{"compound": "Pt (platinum)", "space_group": "Fm-3m", "system": "freestanding (111) thin film (t = 0.68 nm), thickness: 3 atomic layers, top-side adsorbate: ordered Cl at 7.5 atoms/nm², temperature: 300 K, transport direction: [10-1]", "method": "r2SCAN on rescaled PBEsol geometries", "remark": "not checked against measurements; the adsorbed atoms are so close that they probably repel and overlap", "Sharvin conductance per unit width [G₀/nm]": 12.5, "Sharvin conductance per unit area [×10¹⁵ S/m²]": 1.42, "bulk-normalized ballistic conductance per area": 0.698, "CRTA conductivity divided by the bulk value at identical τ": 0.570, "ballistic conductance ratio G/G_clean (same crystallographic direction)": 0.787}
{"compound": "MoP", "space_group": "P-6m2", "system": "free-standing 0.65 nm thick (11-20) film, 4 atomic layers, with 5.6 F atoms/nm² adsorbed in an ordered layer on the top face, 300 K, current along [1-100]", "method": "PBEsol + non-self-consistent spin-orbit coupling on rescaled r2SCAN geometries", "remark": "not checked against measurements", "Sharvin conductance per unit width [G₀/nm]": 1.42, "Sharvin conductance per unit area [×10¹⁵ S/m²]": 0.171, "bulk-normalized ballistic conductance per area": 0.276, "CRTA conductivity divided by the bulk value at identical τ": 0.0642, "ballistic conductance ratio G/G_clean (same crystallographic direction)": 0.449}
{"compound": "Al3Ir", "space_group": "P63/mmc", "system": "freestanding (10-10) thin film (t = 1.94 nm), thickness 16 atomic layers, two Al-terminated surfaces, T = 300 K, I ∥ [0001]", "method": "PBEsol on rescaled r2SCAN geometries", "remark": "not checked against measurements; partly reconstructed from the ideal cut", "ballistic conductance per unit width for a Fermi level shift of -0.2 eV [G₀/nm]": 5.53, "ballistic conductance per unit width for a Fermi level shift of -0.1 eV [G₀/nm]": 5.30, "ballistic conductance per unit width for a Fermi level shift of +0.1 eV [G₀/nm]": 4.82, "ballistic conductance per unit width for a Fermi level shift of +0.2 eV [G₀/nm]": 5.04}
{"compound": "Al3Hf", "space_group": "I4/mmm", "system": "free-standing 0.23 nm thick (112) film, D022 structure, 1 atomic layer, 300 K, current along [1-10]", "method": "r²SCAN", "remark": "not checked against measurements; the relaxation wasn't fully converged; magnetic here, unlike the bulk, perhaps spuriously; functionals differ widely on its moments", "ballistic conductance per unit width for a Fermi level shift of -0.2 eV [G₀/nm]": 2.13, "ballistic conductance per unit width for a Fermi level shift of -0.1 eV [G₀/nm]": 1.84, "ballistic conductance per unit width for a Fermi level shift of +0.1 eV [G₀/nm]": 1.23, "ballistic conductance per unit width for a Fermi level shift of +0.2 eV [G₀/nm]": 1.66}
{"compound": "Os (osmium)", "space_group": "P63/mmc", "system": "freestanding (0001) thin film (t = 0.65 nm), thickness: 3 atomic layers, top-side adsorbate: ordered Cl at 7.7 atoms/nm², temperature: 300 K, transport direction: [11-20]", "method": "PBEsol on rescaled r2SCAN geometries", "remark": "not checked against measurements; the adsorbed atoms are so close that they probably repel and overlap", "Sharvin conductance per unit width [G₀/nm]": 9.52, "Sharvin conductance per unit area [×10¹⁵ S/m²]": 1.14, "bulk-normalized ballistic conductance per area": 0.961, "CRTA conductivity divided by the bulk value at identical τ": 0.747, "ballistic conductance ratio G/G_clean (same crystallographic direction)": 0.758}
{"compound": "Ta2N", "space_group": "P-3m1", "system": "free-standing 0.71 nm thick (10-10) film, 8 atomic layers, both faces Ta-terminated and cut 0.89 Å above the next Ta layer, 300 K, current along [1-210]", "method": "PBEsol on rescaled r2SCAN geometries", "remark": "not checked against measurements; functionals differ widely on its moments", "Sharvin conductance per unit width [G₀/nm]": 7.36, "Sharvin conductance per unit area [×10¹⁵ S/m²]": 0.807, "bulk-normalized ballistic conductance per area": 1.17, "CRTA conductivity divided by the bulk value at identical τ": 0.617}
{"compound": "Al2Sc", "space_group": "Fd-3m", "system": "freestanding (111) thin film (t = 2.84 nm), 25 atomic layers thick, terminated on each side by Al 1.64 Å above the next Sc plane before relaxation, current in the [1-21] direction at 300 K", "method": "r²SCAN", "remark": "not checked against measurements", "ballistic conductance per unit width for a Fermi level shift of -0.2 eV [G₀/nm]": 17.8, "ballistic conductance per unit width for a Fermi level shift of -0.1 eV [G₀/nm]": 18.0, "ballistic conductance per unit width for a Fermi level shift of +0.1 eV [G₀/nm]": 13.4, "ballistic conductance per unit width for a Fermi level shift of +0.2 eV [G₀/nm]": 12.1}
{"compound": "Re (rhenium)", "space_group": "P63/mmc", "system": "freestanding (10-11) thin film (t = 2.95 nm), 28 atomic layers, both surfaces Re-terminated and cleaved 0.35 Å above the next layer, T = 300 K, transport along [1-210]", "method": "PBEsol on rescaled r2SCAN geometries", "remark": "not checked against measurements", "Sharvin conductance per unit width [G₀/nm]": 35.8, "Sharvin conductance per unit area [×10¹⁵ S/m²]": 0.944, "bulk-normalized ballistic conductance per area": 0.817, "CRTA conductivity divided by the bulk value at identical τ": 0.610}
{"compound": "Nb3Al (triniobium aluminide)", "space_group": "Pm-3n", "system": "freestanding (110) thin film (t = 1.01 nm), 11 atomic layers thick, terminated on each side by Nb 0.92 Å above the next Al plane before relaxation, current in the [1-10] direction at 300 K", "method": "r²SCAN", "remark": "not checked against measurements; magnetic here, unlike the bulk, perhaps spuriously; functionals differ widely on its moments; another spin state competes", "Sharvin conductance per unit width [G₀/nm]": 7.76, "Sharvin conductance per unit area [×10¹⁵ S/m²]": 0.594, "bulk-normalized ballistic conductance per area": 0.594, "CRTA conductivity divided by the bulk value at identical τ": 0.522, "majority-spin fraction of the ballistic conductance [%]": 47}
{"compound": "Al3Ti (titanium trialuminide)", "space_group": "I4/mmm", "system": "freestanding (112) thin film (t = 2.28 nm), D022 structure, 10 atomic planes, 300 K, transport direction [1-10]", "method": "r²SCAN", "remark": "not checked against measurements; magnetic here, unlike the bulk, perhaps spuriously; functionals differ widely on its moments", "Sharvin conductance per unit width [G₀/nm]": 8.58, "Sharvin conductance per unit area [×10¹⁵ S/m²]": 0.291, "bulk-normalized ballistic conductance per area": 0.589, "CRTA conductivity divided by the bulk value at identical τ": 0.351, "majority-spin fraction of the ballistic conductance [%]": 49}
{"compound": "MoSi2 (molybdenum disilicide)", "space_group": "I4/mmm", "system": "freestanding (001) thin film (t = 1.17 nm), 9 atomic planes, both sides ending in Si 1.29 Å above the adjacent Mo plane as cut, ordered N overlayer adsorbed on the upper side at 9.7 atoms nm⁻², current in the [110] direction at 300 K", "method": "RPBE on rescaled r2SCAN geometries", "remark": "not checked against measurements", "Sharvin conductance per unit width [G₀/nm]": 6.39, "Sharvin conductance per unit area [×10¹⁵ S/m²]": 0.418, "bulk-normalized ballistic conductance per area": 3.61, "CRTA conductivity divided by the bulk value at identical τ": 2.56, "ballistic conductance ratio G/G_clean (same crystallographic direction)": 1.70}
{"compound": "Ag (silver)", "space_group": "Fm-3m", "system": "freestanding (111) thin film (t = 0.71 nm), thickness: 3 atomic layers, top-side adsorbate: ordered N at 6.9 atoms/nm², temperature: 300 K, transport direction: [10-1]", "method": "RPBE on rescaled r2SCAN geometries", "remark": "not checked against measurements", "Sharvin conductance per unit width [G₀/nm]": 3.36, "Sharvin conductance per unit area [×10¹⁵ S/m²]": 0.357, "bulk-normalized ballistic conductance per area": 0.412, "CRTA conductivity divided by the bulk value at identical τ": 0.233, "ballistic conductance ratio G/G_clean (same crystallographic direction)": 0.395}
{"compound": "NbP (niobium phosphide)", "space_group": "I41md", "system": "freestanding (100) thin film (t = 0.67 nm), thickness: 4 atomic layers, top-side adsorbate: ordered F at 2.6 atoms/nm², temperature: 300 K, transport direction: [001]", "method": "PBEsol + non-self-consistent spin-orbit coupling on rescaled r2SCAN geometries", "remark": "not checked against measurements", "Sharvin conductance per unit width [G₀/nm]": 2.21, "Sharvin conductance per unit area [×10¹⁵ S/m²]": 0.258, "bulk-normalized ballistic conductance per area": 10.4, "CRTA conductivity divided by the bulk value at identical τ": 9.18, "ballistic conductance ratio G/G_clean (same crystallographic direction)": 0.964}
{"compound": "NbAs (niobium arsenide)", "space_group": "I41md", "system": "freestanding (100) thin film (t = 0.69 nm), thickness: 4 atomic layers, top-side adsorbate: ordered N at 2.4 atoms/nm², temperature: 300 K, transport direction: [010]", "method": "r²SCAN", "remark": "not checked against measurements; magnetic here, unlike the bulk, perhaps spuriously; functionals differ widely on its moments", "ballistic conductance per unit width for a Fermi level shift of -0.2 eV [G₀/nm]": 2.53, "ballistic conductance per unit width for a Fermi level shift of -0.1 eV [G₀/nm]": 2.23, "ballistic conductance per unit width for a Fermi level shift of +0.1 eV [G₀/nm]": 1.69, "ballistic conductance per unit width for a Fermi level shift of +0.2 eV [G₀/nm]": 1.69}
{"compound": "AlOs", "space_group": "Pm-3m", "system": "freestanding (111) thin film (t = 1.12 nm), thickness 13 atomic layers, two Al-terminated surfaces, T = 300 K, I ∥ [1-21]", "method": "RPBE on rescaled r2SCAN geometries", "remark": "not checked against measurements", "Sharvin conductance per unit width [G₀/nm]": 11.1, "Sharvin conductance per unit area [×10¹⁵ S/m²]": 0.757, "bulk-normalized ballistic conductance per area": 0.565, "CRTA conductivity divided by the bulk value at identical τ": 0.288}
{"compound": "Au (gold)", "space_group": "Fm-3m", "system": "freestanding (111) thin film (t = 1.19 nm), thickness: 5 atomic layers, top-side adsorbate: ordered O at 6.8 atoms/nm², temperature: 300 K, transport direction: [10-1]", "method": "RPBE on rescaled r2SCAN geometries", "remark": "not checked against measurements; partly reconstructed from the ideal cut", "Sharvin conductance per unit width [G₀/nm]": 8.78, "Sharvin conductance per unit area [×10¹⁵ S/m²]": 0.561, "bulk-normalized ballistic conductance per area": 0.643, "CRTA conductivity divided by the bulk value at identical τ": 0.497, "ballistic conductance ratio G/G_clean (same crystallographic direction)": 0.620}
{"compound": "Pd2Al3", "space_group": "P-3m1", "system": "free-standing 1.17 nm thick (10-10) film, 10 atomic layers, both faces Al-terminated, 300 K, current along [1-210]", "method": "PBEsol + non-self-consistent spin-orbit coupling on rescaled r2SCAN geometries", "remark": "not checked against measurements", "ballistic conductance per unit width for a Fermi level shift of -0.2 eV [G₀/nm]": 7.04, "ballistic conductance per unit width for a Fermi level shift of -0.1 eV [G₀/nm]": 7.15, "ballistic conductance per unit width for a Fermi level shift of +0.1 eV [G₀/nm]": 6.90, "ballistic conductance per unit width for a Fermi level shift of +0.2 eV [G₀/nm]": 8.08}
{"compound": "CoSi (cobalt monosilicide)", "space_group": "P213", "system": "freestanding (110) thin film (t = 1.86 nm), T = 300 K, J ∥ [001], thickness 36 atomic layers, Si outermost on both faces, cuts 0.58 Å above the Co/Si layer beneath", "method": "RPBE on rescaled r2SCAN geometries", "remark": "not checked against measurements; functionals differ widely on its moments", "ballistic conductance per unit width for a Fermi level shift of -0.2 eV [G₀/nm]": 6.27, "ballistic conductance per unit width for a Fermi level shift of -0.1 eV [G₀/nm]": 4.97, "ballistic conductance per unit width for a Fermi level shift of +0.1 eV [G₀/nm]": 4.25, "ballistic conductance per unit width for a Fermi level shift of +0.2 eV [G₀/nm]": 4.61}
{"compound": "ZrSi2 (zirconium disilicide)", "space_group": "Cmcm", "system": "freestanding (110) thin film (t = 0.48 nm), [1-10] transport at 300 K, 8-atomic-layer slab with two Si-terminated surfaces, each cleaved 0.37 Å above the underlying Si layer", "method": "r²SCAN", "remark": "not checked against measurements; partly reconstructed from the ideal cut", "Sharvin conductance per unit width [G₀/nm]": 1.76, "Sharvin conductance per unit area [×10¹⁵ S/m²]": 0.286, "bulk-normalized ballistic conductance per area": 1.27, "CRTA conductivity divided by the bulk value at identical τ": 1.26}
{"compound": "CuAl2 (copper dialuminide)", "space_group": "I4/mcm", "system": "freestanding (110) thin film (t = 0.57 nm), 5 atomic layers, Al termination on both faces, as-cut d12 = 1.35 Å to the subsurface Al layer, ordered H overlayer on the top face, coverage 4.9 atoms nm⁻², T = 300 K, I ∥ [1-1-1]", "method": "PBEsol on rescaled r2SCAN geometries", "remark": "not checked against measurements", "ballistic conductance per unit width for a Fermi level shift of +0.2 eV [G₀/nm]": 3.78}
{"compound": "W2N", "space_group": "I41/amd", "system": "free-standing 0.64 nm thick (100) film, 3 atomic layers, 300 K, current along [001]", "method": "PBEsol on rescaled r2SCAN geometries", "remark": "not checked against measurements", "Sharvin conductance per unit width [G₀/nm]": 4.57, "Sharvin conductance per unit area [×10¹⁵ S/m²]": 0.552, "bulk-normalized ballistic conductance per area": 0.741, "CRTA conductivity divided by the bulk value at identical τ": 0.509}
{"compound": "TaC", "space_group": "Fm-3m", "system": "free-standing 1.79 nm thick (100) film, 8 atomic layers, 300 K, current along [011]", "method": "RPBE on rescaled r2SCAN geometries", "remark": "not checked against measurements", "Sharvin conductance per unit width [G₀/nm]": 23.8, "Sharvin conductance per unit area [×10¹⁵ S/m²]": 1.03, "bulk-normalized ballistic conductance per area": 0.969, "CRTA conductivity divided by the bulk value at identical τ": 0.836}
{"compound": "PdSi (palladium monosilicide)", "space_group": "Pnma", "system": "freestanding (010) thin film (t = 0.69 nm), 4-monolayer film, J ∥ [100], 300 K", "method": "PBEsol on rescaled r2SCAN geometries", "remark": "not checked against measurements", "ballistic conductance per unit width for a Fermi level shift of -0.2 eV [G₀/nm]": 4.52, "ballistic conductance per unit width for a Fermi level shift of -0.1 eV [G₀/nm]": 5.09, "ballistic conductance per unit width for a Fermi level shift of +0.1 eV [G₀/nm]": 5.00, "ballistic conductance per unit width for a Fermi level shift of +0.2 eV [G₀/nm]": 4.78}
{"compound": "IrSi", "space_group": "Pnma", "system": "free-standing 1.94 nm thick (100) film, 21 atomic layers, both faces Si-terminated and cut 1.00 Å above the next Ir layer, 300 K, current along [010]", "method": "PBEsol on rescaled r2SCAN geometries", "remark": "not checked against measurements", "ballistic conductance per unit width for a Fermi level shift of -0.2 eV [G₀/nm]": 15.6, "ballistic conductance per unit width for a Fermi level shift of -0.1 eV [G₀/nm]": 16.8, "ballistic conductance per unit width for a Fermi level shift of +0.1 eV [G₀/nm]": 15.6, "ballistic conductance per unit width for a Fermi level shift of +0.2 eV [G₀/nm]": 14.3}